First-principles data

Task: estimate the AM05 result for PtNi4CuAl6 in Pm, monoclinic (+0.5% uniaxial strain along [010]).
Answer: density of electronic states g(E) within roughly 0.4 eV on either side of the Fermi level 0.329 states/eV per atom

Q: What does DFT-PBEsol give for LiNbO3-type MnSnO3 (remark: not the ground state; doubtful)?
A: The density of electronic states g(E) within roughly 0.4 eV on either side of the Fermi level is 0.102 states/eV per atom and the spin polarization near the Fermi level is 71.54 %.